r2SCAN+U gives KFe(SO₄)F (C2/c) an energy above the ground-state hull of 0.0 meV per atom and a D_calc of 3.15 g/cm3.

r²SCAN predicts that NaAg(CO₃)₂ (R3̄) has a V/N of 11.3 Å³/atom.

r²SCAN predicts that SmB₂C₂ (P4/mbm) has an imaginary dielectric function ε2 (interband only) at 0.5 eV of 14, an imaginary dielectric function ε2 (interband only) at 0.75 eV of 13, an imaginary dielectric function ε2 (interband only) at 1 eV of 4.4, an imaginary dielectric function ε2 (interband only) at 1.25 eV of 2.1, an imaginary dielectric function ε2 (interband only) at 1.5 eV of 1.4 and an imaginary dielectric function ε2 (interband only) at 2 eV of 4.8.

r2SCAN+rVV10 gives C₁₀H₂₄AlN₃ (P1̄) a stiffness matrix element C44 of 5.3 GPa, a stiffness matrix element C55 of 6.3 GPa, a stiffness matrix element C66 of 6.4 GPa, a stiffness matrix element C14 of 1.1 GPa, a stiffness matrix element C15 of -0.8 GPa and a stiffness matrix element C16 of 3.2 GPa.

r²SCAN predicts that Ca₄PdSn₈ (Pmm2) has a ρλ product along the least favorable axis of 35.1 ×10⁻¹⁶ Ω m².

r²SCAN predicts that Ag3P2O7 (Imma) has an electron effective mass along the a axis of 1.4 m_0, a conduction-band effective mass along b of 1.4 m_0 and an electron effective mass along [001] of 4.8 m_0.

HSE gives RbCu2I3 (Cmcm) a computed bandgap of 3.59 eV.

r2SCAN+SOC gives VCrRuSi (F4̄3m) a V orbital moment for magnetization along the a axis of -0.007 μB, a Cr orbital moment for magnetization along the a axis of 0.014 μB and a Ru orbital moment for magnetization along the a axis of 0.012 μB.